Relaxed structures from a DFT study of Hg on Ge's site in GeO2 (P42/mnm)

They can include metastable forms and reference structures, such as a clean host or a free molecule. Learned potentials proposed many of the starting structures, and made any amorphous part.

A periodic cell (Ge47HgO96, net moment 2 μB), relaxed in HSE06:
144
Lattice="0 8.8233 8.6103 8.8233 0 -8.6103 0 8.8233 -8.6103" pbc="T T T"
O 7.459 7.458 -14.334
O 7.974 5.271 -12.915
Ge 6.62 6.62 -12.905
O 5.271 7.973 -12.915
O 7.966 9.68 -12.868
Ge 8.82 4.413 -11.483
O 7.469 7.469 -11.466
Ge 4.414 8.819 -11.483
O 5.761 10.176 -11.475
O 7.47 11.885 -11.475
O 3.564 9.682 -10.055
O 5.266 12.38 -10.052
O 7.964 14.083 -10.055
O 7.965 5.259 -10.041
Ge 6.615 6.615 -10.041
O 5.259 7.965 -10.041
O 7.967 9.679 -10.033
Ge 6.612 11.034 -10.043
O 7.487 3.032 -8.611
Ge 4.412 4.411 -8.611
O 5.759 5.759 -8.611
O 3.032 7.487 -8.611
O 7.468 7.468 -8.611
Ge 4.405 8.827 -8.611
O 5.759 10.178 -8.611
O 7.468 11.887 -8.611
Ge 8.819 13.241 -8.611
Ge 6.597 2.226 -7.158
O 5.262 3.561 -7.178
O 3.561 5.261 -7.178
O 7.965 5.259 -7.181
Ge 2.226 6.597 -7.158
Ge 6.615 6.615 -7.181
O 5.259 7.965 -7.181
O 3.564 9.682 -7.167
O 7.967 9.679 -7.189
Ge 6.612 11.034 -7.179
Ge 2.24 11.063 -7.151
O 5.266 12.38 -7.17
O 7.964 14.083 -7.167
Ge 6.583 15.406 -7.151
O 7.917 0.906 -6.982
O 0.906 7.917 -6.982
O 7.469 7.469 -5.756
O 5.732 1.376 -5.721
O 3.062 3.061 -5.744
O 7.447 3.091 -5.721
Ge 4.412 4.411 -5.732
Ge 8.82 4.414 -5.739
O 1.376 5.732 -5.721
O 5.762 5.761 -5.744
O 3.091 7.447 -5.721
Ge 0 8.823 -5.66
Ge 4.414 8.819 -5.739
O 1.365 10.188 -5.724
O 5.761 10.176 -5.747
O 3.07 11.893 -5.725
O 7.47 11.885 -5.747
Ge 4.412 13.235 -5.74
O 5.753 14.576 -5.725
O 7.966 9.68 -4.354
Ge 6.611 2.212 -4.295
O 5.263 3.56 -4.302
O 3.56 5.263 -4.302
O 7.974 5.271 -4.307
Ge 2.212 6.611 -4.295
Ge 6.62 6.62 -4.317
O 0.857 7.966 -4.258
O 5.271 7.973 -4.307
O 3.552 9.673 -4.305
Ge 2.203 11.026 -4.295
Ge 6.611 11.035 -4.317
O 0.85 12.375 -4.305
O 5.263 12.383 -4.31
O 3.56 14.086 -4.31
O 3.07 3.07 -2.887
Ge 4.412 4.411 -2.872
O 1.353 5.761 -2.865
O 5.753 5.753 -2.887
O 3.062 7.47 -2.865
O 7.459 7.458 -2.888
Ge 4.409 8.827 -2.873
O 1.354 10.177 -2.855
O 5.732 10.199 -2.89
O 3.062 11.885 -2.868
O 7.447 11.914 -2.89
Ge 0.004 13.233 -2.873
Ge 4.412 13.235 -2.879
O 1.376 14.556 -2.89
O 5.762 14.585 -2.868
O 3.091 16.27 -2.89
Ge 0 8.823 -2.838
O 7.917 9.729 -1.63
O 0.906 16.74 -1.63
Ge 2.24 2.24 -1.461
Ge 6.583 6.583 -1.461
Ge 6.597 11.049 -1.454
Ge 2.226 15.42 -1.454
O 0.859 3.563 -1.445
O 3.557 5.266 -1.442
Ge 2.211 6.612 -1.433
O 0.856 7.967 -1.422
O 5.26 7.964 -1.445
O 3.564 9.681 -1.431
Ge 2.208 11.031 -1.431
O 0.858 12.387 -1.431
O 5.262 12.384 -1.433
O 3.561 14.085 -1.433
Hg 0 0 -0.001
O 1.451 1.451 -0.001
O 3.089 3.089 -0.001
Ge 0.004 4.405 -0.001
Ge 4.412 4.411 -0.001
O 5.734 5.734 -0.001
O 1.355 5.759 -0.001
O 7.372 7.372 -0.001
O 3.064 7.468 -0.001
Ge 0 8.823 -0.001
Ge 4.418 8.819 -0.001
O 1.355 10.178 -0.001
O 5.791 10.16 -0.001
O 3.064 11.887 -0.001
O 1.336 14.614 -0.001
O 0.859 3.563 1.444
O 3.557 5.266 1.44
Ge 2.211 6.612 1.432
O 0.856 7.967 1.421
O 5.26 7.964 1.444
O 3.564 9.681 1.429
Ge 2.208 11.031 1.43
O 0.858 12.387 1.429
Ge 0 8.823 2.836
O 1.353 5.761 2.864
O 3.062 7.47 2.864
Ge 4.409 8.827 2.872
O 1.354 10.177 2.854
Ge 0.004 13.233 2.872
Ge 2.212 6.611 4.293
O 0.857 7.966 4.257
O 3.552 9.673 4.304
Ge 2.203 11.026 4.293
O 0.85 12.375 4.304
Ge 0 8.823 5.658
O 1.365 10.188 5.723

A periodic cell (Ge47HgO96, charge -1, net moment 1 μB), relaxed in HSE06:
144
Lattice="0 8.8233 8.6103 8.8233 0 -8.6103 0 8.8233 -8.6103" pbc="T T T"
O 7.453 7.453 -14.343
O 7.974 5.272 -12.918
Ge 6.624 6.624 -12.915
O 5.272 7.974 -12.918
O 7.968 9.679 -12.874
Ge 8.817 4.417 -11.484
O 7.47 7.47 -11.47
Ge 4.417 8.817 -11.484
O 5.769 10.17 -11.481
O 7.477 11.878 -11.481
O 3.584 9.684 -10.061
O 5.273 12.374 -10.07
O 7.963 14.063 -10.061
O 7.961 5.265 -10.041
Ge 6.615 6.615 -10.044
O 5.266 7.961 -10.041
O 7.968 9.679 -10.035
Ge 6.61 11.037 -10.047
O 7.485 3.037 -8.611
Ge 4.412 4.412 -8.611
O 5.76 5.759 -8.611
O 3.038 7.485 -8.611
O 7.469 7.469 -8.611
Ge 4.404 8.827 -8.611
O 5.764 10.177 -8.611
O 7.47 11.882 -8.611
Ge 8.819 13.242 -8.611
Ge 6.61 2.214 -7.156
O 5.263 3.56 -7.179
O 3.56 5.263 -7.179
O 7.961 5.265 -7.182
Ge 2.214 6.609 -7.156
Ge 6.615 6.615 -7.179
O 5.266 7.961 -7.182
O 3.584 9.684 -7.162
O 7.968 9.679 -7.188
Ge 6.61 11.037 -7.176
Ge 2.255 11.078 -7.17
O 5.273 12.374 -7.153
O 7.963 14.063 -7.162
Ge 6.569 15.392 -7.17
O 7.91 0.914 -6.975
O 0.914 7.909 -6.975
O 7.47 7.469 -5.753
O 5.722 1.381 -5.719
O 3.06 3.06 -5.74
O 7.442 3.101 -5.719
Ge 4.412 4.412 -5.735
Ge 8.817 4.417 -5.739
O 1.382 5.722 -5.719
O 5.763 5.763 -5.74
O 3.102 7.442 -5.719
Ge 0 8.823 -5.681
Ge 4.417 8.817 -5.739
O 1.37 10.193 -5.733
O 5.769 10.17 -5.742
O 3.072 11.895 -5.727
O 7.477 11.878 -5.742
Ge 4.412 13.235 -5.739
O 5.752 14.575 -5.727
Ge 6.614 2.21 -4.299
O 5.263 3.56 -4.304
O 3.56 5.263 -4.304
O 7.974 5.272 -4.305
Ge 2.21 6.613 -4.298
Ge 6.624 6.624 -4.308
O 0.855 7.968 -4.264
O 5.272 7.974 -4.305
O 3.551 9.672 -4.308
O 7.968 9.679 -4.349
Ge 2.2 11.023 -4.304
Ge 6.614 11.033 -4.314
O 0.849 12.375 -4.308
O 5.263 12.384 -4.308
O 3.56 14.086 -4.308
O 3.072 3.072 -2.886
Ge 4.412 4.412 -2.874
O 1.347 5.768 -2.87
O 5.752 5.751 -2.886
O 3.055 7.477 -2.87
O 7.453 7.453 -2.88
Ge 4.406 8.83 -2.874
O 1.354 10.177 -2.859
O 5.722 10.205 -2.894
O 3.06 11.883 -2.873
O 7.442 11.925 -2.894
Ge 0.006 13.229 -2.874
Ge 4.412 13.235 -2.877
O 1.382 14.545 -2.894
O 5.763 14.586 -2.873
O 3.101 16.265 -2.894
Ge 0 8.823 -2.845
O 7.91 9.737 -1.638
O 0.914 16.733 -1.638
O 0.861 3.584 -1.45
O 3.551 5.273 -1.46
O 5.24 7.962 -1.45
Ge 6.61 11.037 -1.456
Ge 2.214 15.433 -1.456
Ge 2.255 2.254 -1.443
Ge 2.214 6.61 -1.437
Ge 6.569 6.569 -1.443
O 0.856 7.968 -1.425
O 3.558 9.685 -1.431
Ge 2.208 11.031 -1.434
O 0.862 12.381 -1.431
O 5.263 12.383 -1.434
O 3.56 14.086 -1.434
Hg 0 0 -0.001
O 1.521 1.521 -0.001
O 3.137 3.137 -0.001
Ge 0.004 4.404 -0.001
Ge 4.412 4.412 -0.001
O 5.686 5.686 -0.001
O 1.353 5.764 -0.001
O 7.302 7.302 -0.001
O 3.059 7.47 -0.001
Ge 0 8.823 -0.001
Ge 4.419 8.819 -0.001
O 1.354 10.177 -0.001
O 5.786 10.162 -0.001
O 3.064 11.887 -0.001
O 1.339 14.609 -0.001
O 0.861 3.584 1.448
Ge 2.214 6.61 1.434
O 0.856 7.968 1.423
O 5.24 7.962 1.448
O 3.558 9.685 1.428
Ge 2.208 11.031 1.431
O 0.862 12.381 1.428
O 3.551 5.273 1.457
Ge 0 8.823 2.843
O 1.347 5.768 2.868
O 3.055 7.477 2.868
Ge 4.406 8.829 2.871
O 1.354 10.177 2.857
Ge 0.006 13.229 2.871
Ge 2.21 6.614 4.296
O 0.855 7.968 4.262
O 3.552 9.672 4.306
Ge 2.2 11.023 4.302
O 0.849 12.375 4.306
Ge 0 8.823 5.678
O 1.37 10.193 5.73
